Calculated properties

We ran PBEsol on FePt$_{2}$Ni [P4/mmm] and found that its magnetic moment per atom is 1.17 μB per atom. When Cs$_{2}$TiF$_{4}$Cl$_{2}$ [C2/m] (at 1 GPa) is calculated with PBEsol, the calculated band gap is 3.23 eV.